| crystal | symmetry | case | functional | remark | result |
|---|---|---|---|---|---|
| ScMn2Al5 | I4/mmm | (100) surface plane, 3.9 Å film | PBEsol | - | magnetic moment 0.81 Bohr magnetons per atom |
| W2Rh9Ga | P4/mmm | Ta_W defect, 1 in 8 | GAM | - | D(E) averaged from about 0.4 eV below to about 0.4 eV above EF 0.770 states/eV per atom |
| Zr2S3 | R-3 | (11-20) surface plane, 12.3 Å film | MACE-MPA-0 (machine-learned potential) | - | surface energy γ 0.66 J m⁻² |
| HfCoPt2 | I4/mmm | - | PBEsol | - | D(E) averaged from about 0.2 eV below to about 0.2 eV above EF 0.669 states/eV per atom; mean Fermi speed 3.146 10⁵ m/s; spin polarization ratio near the Fermi energy -46.09 %; arithmetic mean of the Voigt and Reuss shear moduli 107.8 GPa; Young's modulus (Voigt–Reuss–Hill average) 280.2 GPa; C11 312.8 GPa |
| IrRhCoCu | P3m1 | Pt_Co defect, 1 in 9 | PBEsol | - | lattice parameter a 2.651 Å; unit cell dimension c 8.408 Å; mean distance between the dopant and its 12 nearest neighbours 2.645 Å; per-atom volume change ΔV/V0 0.992 % |
| ZrBrCl | - | sheet | r2SCAN | - | E_vac − E_CBM 4.00 eV |
| HfZrMoIr | F-43m | (110) surface plane, 6.9 Å film | r²SCAN+SOC | doubtful: it includes the strain energy of another functional's geometry | surface energy γ 2.46 J m⁻² |
| N2S3Cl2 | P21 | sheet, 1 layer | r²SCAN+D4 | - | cleaving energy 0.24 J m⁻² |